First-principles data

r²SCAN predicts that the (100) surface of Ti2TaNi2Al5 (P4/mbm) (4.3 Å thick) has an average nearest-neighbor distance of 2.437 Å, an extent of the slab's atomic coordinates along the surface normal of 3.554 Å and a shortest interatomic contact of 2.214 Å.

HSE gives the (101) surface of Co2NiAl3 (P4/mmm) (10.7 Å thick) (remark: doubtful: it includes the strain energy of another functional's geometry) a surface energy of 2.67 J/m^2.

r²SCAN gives Lu2S3O (Cm) a hole conductivity effective mass (directional harmonic mean) of 0.987 m₀, a Voigt–Reuss–Hill shear modulus of 34.41 GPa, a Young's modulus (Voigt–Reuss–Hill average) of 90.55 GPa, an alloy formation enthalpy from the C2/m parent compounds LuO2 and LuS2 of 118.8 meV per atom, a polycrystalline Poisson's ratio ν (Hill average) of 0.316 and a polycrystalline P-wave velocity of 4.448 km s⁻¹.

N12 gives IrCo5 (P-62m) an electronic density of states near the Fermi level (within about 0.4 eV) of 1.330 states/eV per atom, a spin polarization near the Fermi level of -16.92 % and a maximum local spin moment of 1.638 μB.